{"formula": "TaAlCl₈", "sg": "P2", "xc": "PBE+D3(BJ)", "V/N [A^3/atom]": 27.6}
{"formula": "ScTlCaN₂", "sg": "R3m", "xc": "TPSS", "remark": "doubtful: it includes the strain energy of another functional's geometry", "formation energy from the elements [eV atom⁻¹]": -0.83}